Calculated properties

electron-impact fragmentation of Se(CF3)Cl gas into the anion SeCl⁻ and the cation CF3⁺ by B2GP-PLYP-D3(BJ)//ωB97X-D3(BJ) (remark: not checked against measurements) → thermochemical threshold energy at 0 K 9.11 eV
wurtzite GaN with 12.5% Mg on the cation sublattice compensated by V_N on 4.17% of N sites, unstressed, disorder represented by a single Ga42Mg6N46 quasirandom cell by r²SCAN (remark: the same calculation in r2SCAN+rVV10 missed its lab check) → optical permittivity perpendicular to c 5.73, optical permittivity along c 5.84
tetragonal ZrO2, substitutional Hf on the Zr site (Hf(Zr)) by HSE06 (remark: spin-orbit coupling matters here, and is left out; less sure for a partly filled d or f shell; the carriers may be the host's own; a charge may not be stable; the host's gap may be too narrow) → transition level above valence band (+2/0) 1.40 eV, transition level below conduction band (+2/0) 4.34 eV
surface reaction N2H4* + Cl* ⟶ NH2NH* + HCl* on the Cu(111) slab by rev-vdW-DF2 → N-H distance in the transition state (breaking bond) 1.72 Å, H-Cl distance in the transition state (forming bond) 1.38 Å, magnitude of the transition state's imaginary frequency (rigid slab) 100 cm-1, net Bader charge on the adsorbate in the transition state -0.47 e, zero-point correction to the forward barrier -0.14 eV
α-cristobalite SiO2(101) with 4.9 single silanols per nm², etch step (*O)Si(OH)3 + HF(g) → *OH + SiF(OH)3(g) (HF breaking the last Si-O back bond; once the site has reacted with 2 H2O), 1.63 nm² cell by transition-state theory on r2SCAN+rVV10 (remark: this method missed its lab check on barriers) → log10 of the rate of crossing the barrier in s⁻¹ (from the gas at 1 Torr, per free site, 250 °C) -4.9, log10 of the rate of crossing the barrier in s⁻¹ (from the gas at 1 Torr, per free site, 600 °C) -2.2, log10 of the rate constant of crossing the barrier in s⁻¹ (from the adsorbed state, 25 °C) -10.9, log10 of the rate constant of crossing the barrier in s⁻¹ (from the adsorbed state, 250 °C) -1.0, log10 of the rate constant of crossing the barrier in s⁻¹ (from the adsorbed state, 600 °C) 4.3
Ru (P63/mmc), substitutional Re solute on the Ru site at the (0001) deformation fault (I2) by r²SCAN → Bader charge of Re (on the site nearest the fault plane) 0.32 e, distance from Re to its nearest atom (on the site nearest the fault plane) 2.64 Å, Bader charge of Re (far from the fault) 0.35 e, distance from Re to its nearest atom (far from the fault) 2.641 Å, relaxation volume (far from the fault) 1.2 Å³
gas-phase dissociative ionization e⁻ + BH(OMe)2 → BH(OMe) + OCH3⁺ (rearranged) + 2 e⁻ by B2GP-PLYP-D3(BJ)//ωB97X-D3(BJ) (remark: not checked against measurements) → thermochemical threshold energy at 0 K 12.96 eV
clean W(110), ordered monolayer of the amine C12H27N (R-NH2 → RNH2*, R = dodecyl), surface density 4.72 molecules per nm², 1 in each cell by BEEF-vdW on rev-vdW-DF2 geometries (remark: not checked against measurements) → reaction energy per molecule (from the uncoated surface and the gas, negative if favourable) -1.62 eV, work function of the uncoated surface 5.07 eV
Al(111) with 3.6 F per nm² on its terrace, etch step *AlF2 + *F → AlF3(g) (the Al is an adatom, and takes F from the terrace), 1.10 nm² cell by r2SCAN+rVV10 (remark: not checked against measurements; a higher saddle may lie on the way) → activation barrier 0.19 eV, reverse barrier (from the adsorbed products) 0.44 eV, overall barrier (largest rise from any state to a later one, desorption included) 0.96 eV
amorphous In-Ga-Zn oxide (In:Ga:Zn = 4:2:3), O atom (bonded to 2 In, 1 Ga and 1 Zn; 2.93 Å from the defect) at an O vacancy (charge +2; the missing O was bonded to 2 In, 1 Ga and 1 Zn; nearest metals Zn at 2.0 Å, In at 2.3 Å, In at 2.4 Å, Ga at 2.5 Å and Ga at 2.7 Å) by r²SCAN (remark: not checked against measurements; a learned potential made the glass; without the cell's charged background, about 0.2 eV higher per unit of positive charge; with the core hole its sign may differ) → initial-state O 1s binding-energy shift (relative to its element's mean in the defect-free film) 0.05 eV, initial-state O 1s binding-energy shift (relative to the same atom without the defect) 0.33 eV
NH3(ads) → NH2(ads) + H(ads) on Si-terminated PtSi(011) (axes b < a < c) by r2SCAN+rVV10//rev-vdW-DF2 (remark: the same calculation in rev-vdW-DF2 missed its lab check) → activation barrier from the adsorbed reactant 0.90 eV, energy of the transition state relative to the gas-phase reactant -0.51 eV
aqueous GaCl2(H2O)-SbH2 + OH⁻ reaction (Ga–Sb cleavage, GaSb cluster model), 3 more waters included explicitly, 1 mol dm⁻³ etchant, proceeds by hydrolysis by PBE0-D3(BJ)/SMD//B3LYP-D4 (remark: this method missed its lab check; the metal has fewer neighbors than in many solids, so may react far more easily than its film; the metal may hold too few waters; ωB97M-V's barriers on metals are below measured ones) → Gibbs energy barrier at 25 °C (largest rise from the reactants or any minimum reached first) 169.6 kJ/mol, log10 of the Eyring rate per bond in s⁻¹ (25 °C, 1 mol/L of etchant) -16.9
hydrogen interstitial (H_i) in amorphous Ga-Zn oxide with Ga:Zn = 1:2 by r²SCAN (remark: a learned potential made the glass; not checked against measurements; the RPA puts such levels lower in energy; some of its traps are shallow in r2SCAN, and may ionise in a larger cell) → standard deviation over sites of the transition level (+1/-1) 0.16 eV, standard deviation over sites of the transition level (+1/-1, after any downhill hop at each charge) 0.17 eV
loss of one Cl atom from adsorbed SiCl4 to the Ni/Si-terminated NiSi(111) surface, leaving SiCl3* and Cl* by harmonic transition-state theory on r2SCAN+rVV10//rev-vdW-DF2 (remark: the same calculation in rev-vdW-DF2 missed its lab check on barriers) → log10 of the forward rate constant in s⁻¹ (200 °C) 6.0, log10 of the forward rate constant in s⁻¹ (300 °C) 7.1, log10 of the forward rate constant in s⁻¹ (400 °C) 7.9, log10 of the backward rate constant in s⁻¹ (300 °C, per site at unit coverages) -7.5, log10 of the reaction probability per collision from the gas (300 °C) -5.2
amorphous Al2O3 with 7.2 F atoms/nm², Cl atom (bonded to Al, and to Al of the surface) of intact adsorbed AlMe2Cl, surface coverage 0.90 nm⁻² by HSE06 ΔSCF on r2SCAN+rVV10 geometries (remark: not checked against measurements; one small patch, and a learned potential made the glass; the surface is metastable, as it has a lower form; a bond of the surface opens) → core-level Cl 2p3/2 binding-energy shift (relative to Cl bonded to Al in gaseous AlMe2Cl) 0.53 eV
monoclinic HfO2 (P21/c), interstitial Cu, charge +2, spin 1/2, about Ci symmetry, nucleus: Hf with 7 O at 2.04 to 2.20 Å, 2.96 Å from the atom with the most spin, mean of 2 alike by DD-PBE0 on HSE06 geometries → net spin on the atom (in its Voronoi cell) -0.003 electrons